Q: What does r2SCAN on r2SCAN+rVV10 geometries give for a surface O atom (bonded to Si, and to W of the adsorbate; accepting an H bond from O; 0.6 Å below the adsorbate-free surface's top heavy atom) beside the adsorbed product of the step O-H* + O-W(NtBu)2(NMe2)* → (O)2W(NtBu)2* + HNMe2 (earlier: W(NtBu)2(NMe2)2 binds at O-H and loses NMe2 as HNMe2) on amorphous SiO2 with 4.1 OH groups/nm² (adsorbed at an areal density of 0.69/nm²) (remark: one small patch, and a learned potential made the glass; the surface is metastable, as it has a lower form; the product may have lower forms)?
A: The initial-state Bader charge of O (no core hole) is -1.45 e and the O Bader charge (core-hole state, incl. hole charge) is -0.84 e.